* BaCu4As2 (Cmmm): r2SCAN maximum distance from Ba to its first-shell neighbors 3.737 Å
* orthorhombic perovskite barium titanate, +4.5% [010]/[001] shear strain: r2SCAN (remark: doubtful: two programs disagree under PBEsol) maximum distance from Ba to its first-shell neighbors 2.965 Å
* Ag4BaGe2Si2Sr (Amm2), +1.5% biaxial strain parallel to (001): r2SCAN maximum distance from Ba to its first-shell neighbors 3.522 Å, strain along the (001) plane normal -1.223 %
* Ba2SrPbSe4 (P2/m), +1.5% biaxial strain in the (001) plane: r2SCAN maximum distance from Ba to its first-shell neighbors 3.299 Å, strain along the (001) plane normal -1.451 %
* Ba2In3Mg (Cm), -0.75% biaxial strain parallel to (001): r2SCAN maximum distance from Ba to its first-shell neighbors 4.441 Å, strain along the (001) plane normal 0.431 %
* Ba2PdSr3 (Immm), -0.8% biaxial strain parallel to (001): r2SCAN maximum distance from Ba to its first-shell neighbors 4.834 Å, strain along the (001) plane normal 0.550 %
* Ba3Ti2O7 (Fmm2): PBEsol maximum distance from Ba to its first-shell neighbors 2.892 Å
* BaS3 (Aea2): r2SCAN maximum distance from Ba to its first-shell neighbors 3.553 Å
* BaCaGa4O8 (Imm2), at 20 GPa: r2SCAN maximum distance from Ba to its first-shell neighbors 2.820 Å, volume change -14.04 %